Calculated properties

compound & space group & system & functional & remark & result & experimental value \\
\hline
Li1 Na1 Nb2 O6 & R3 & 2 + 2 superlattice & DFT-HSE06 & - & computed band gap 4.65 eV & - \\
Ag2 Pd1 Sn1 & Pmn2$_{1}$ & - & DFT (LDA) & doubtful: it includes the strain energy of another functional's geometry & E$_{f}$ -0.21 eV per atom & - \\
Ge1 Nb1 Si3 Ta2 Zr1 & Pm & 1 + 1 superlattice & DFT-r2SCAN & doubtful: it includes the strain energy of another functional's geometry & E$_{f}$ -0.32 eV per atom & - \\
HfZrCN & P3m1 & 2 + 2 superlattice & DFT-PBEsol & - & cell volume per atom 12.1 Å³/atom & - \\
Ga1 In1 Te2 & - & ultrathin sheet, two layers, parallel, Te over Te & PBE+D3(BJ) & doubtful & ionization potential (IP) 5.07 eV & - \\
rhombohedral BiFeO$_{3}$ & R3c & - & DFT-PBE & not the ground state & E$_{f}$ -1.13 eV per atom & - \\
Co2 Mo1 Ru4 W1 & P$\bar{6}$m2 & 1 + 1 superlattice & DFT (LDA) & - & mean density of states in a window of roughly ±0.4 eV centred on E$_{F}$ 1.183 states/eV per atom; spin polarization ratio near the Fermi energy 0.06 %; largest local spin magnetic moment μ$_{spin}$ 0.869 Bohr magnetons & - \\
NbS2 & - & sheet, two layers, parallel, S over a hollow & PBE+D3(BJ) & - & a-axis lattice constant 3.304 Å; average nearest-neighbor distance ⟨d$_{NN}$⟩ 2.468 Å; thickness d from the bottommost to the topmost atom 9.067 Å; vertical separation of the two layer centers 5.929 Å & - \\
C1 N1 Nb1 Zr1 & P4mm & 2 + 2 superlattice & DFT-PBE & - & B$_{0}$ 258 GPa & - \\
Hf1 S1 Se2 Te1 Ti1 & P3m1 & 2 + 2 superlattice & PBE+D3(BJ) & doubtful & mean density of states in a window of roughly ±0.4 eV centred on E$_{F}$ 0.327 states/eV per atom & - \\
Zr2AlAsTe2 & P-4m2 & - & DFT-PBE & - & cell volume per atom 22.9 Å³/atom & - \\
anatase-type ZrO$_{2}$ & - & - & DFT-PBEsol & - & a-axis lattice constant 4.001 Å; c lattice constant 10.66 Å; ρ 4.796 g cm⁻³; average nearest-neighbor distance ⟨d$_{NN}$⟩ 2.067 Å; average distance from Zr to its 6 nearest neighbors 2.093 Å & ZrO2 (baddeleyite, P21/c): density = 5.89 g/cm³ \\